- Ga3Al5As8 in Pm, neutral As-on-Ga antisite (site 2 of 3), 64-atom cell, from the pure elements: LDA (remark: doubtful: it includes the strain energy of another functional's geometry) formation enthalpy 2.00 eV
- ordered Zr0.25Ti0.75V2 in P3m1, Ti-site Ta (next to 1 Ti, 12 V and 3 Zr), 1 in 9: optPBE-vdW DOS near E_F (about ±0.4 eV) 1.616 states/eV per atom